Simulation summary

With DD-PBE0 on HSE06 geometries, we obtain for the Y_Hf–C_O center in ferroelectric orthorhombic HfO2 (charge 0, spin 1/2, on the O site with 4 Hf at a mean 2.18 Å, about C1 symmetry, nucleus: Hf with 7 O at 1.99 to 2.26 Å, 4.54 Å from the atom with the most spin) (remark: the electron may be partly the host's own; the isotropic part lacks core polarization) an isotropic component of the ¹⁷⁷Hf hyperfine tensor of 10.2 MHz and a ¹⁷⁷Hf anisotropic hyperfine parameter b (A∥ = a + 2b) of 0.90 MHz.